Computed values

| Compound | Symmetry | System | Method | Remark | Result |
|---|---|---|---|---|---|
| C3H9ClSi | P2_1/m | +3.6% shear strain between [001] and [010] | LDA | doubtful | direction-averaged hole mass mh (harmonic mean) 2.117 m0 |
| rh-In2O3 | - | - | r2SCAN | doubtful | direction-averaged hole mass mh (harmonic mean) 1.658 m0 |
| Ag2VPO6 | C2/m | +2% biaxial strain in the (100) plane | HLE17 | - | direction-averaged hole mass mh (harmonic mean) 3.885 m0 |
| ScIn3AlN5 | Imm2 | - | GAM | - | direction-averaged hole mass mh (harmonic mean) 0.769 m0 |
| Ga2ScB3N6 | P-62m | - | r2SCAN+D3(BJ) | doubtful | direction-averaged hole mass mh (harmonic mean) 1.020 m0 |
| Ga4TeSe3 | R3m | - | PBEsol+D3 | - | direction-averaged hole mass mh (harmonic mean) 0.289 m0 |
| Na2LiTiCl6 | P-3m1 | - | r2SCAN | - | direction-averaged hole mass mh (harmonic mean) 3.444 m0; maximum spin magnetic moment on a single atom 0.857 μ_B |
| SrMgSn2O6 | R3 | on the lattice of MgCdSn2O6 | PBEsol | doubtful | direction-averaged hole mass mh (harmonic mean) 2.797 m0 |
| SiSn | I-4 | +0.8% biaxial strain in the (001) plane | BEEF-vdW | - | direction-averaged hole mass mh (harmonic mean) 0.064 m0; strain energy 1.055 meV/atom; average in-plane stress (tensile positive) 0.759 GPa |
| Ag2CdSiS2Se2 | C2 | - | PBEsol | - | direction-averaged hole mass mh (harmonic mean) 0.992 m0 |
| Sn2Mg2SeTe3 | P3m1 | - | vdW-DF-C09 | doubtful: the gap is so narrow that the bands may be inverted | direction-averaged hole mass mh (harmonic mean) 0.495 m0 |
| KIF6 | R-3m | - | LDA | - | direction-averaged hole mass mh (harmonic mean) 3.301 m0 |
| In2SeS | P-3m1 | - | r2SCAN+D3(BJ) | - | direction-averaged hole mass mh (harmonic mean) 0.288 m0 |
| Sc2GeS4 | Fd-3m | - | PBEsol | - | direction-averaged hole mass mh (harmonic mean) 0.367 m0; Voigt–Reuss–Hill shear modulus 12.09 GPa; Young's modulus (Voigt–Reuss–Hill average) 34.05 GPa; elastic modulus C11 79.01 GPa; elastic modulus C12 52.71 GPa |
| SiO2 | P1 | +2% uniaxial strain along [100] | r2SCAN | doubtful | direction-averaged hole mass mh (harmonic mean) 4.609 m0 |
| YAP (YAlO3) | - | +3% biaxial strain in the (100) plane, other dimensions held | LMBJ | doubtful | direction-averaged hole mass mh (harmonic mean) 1.264 m0 |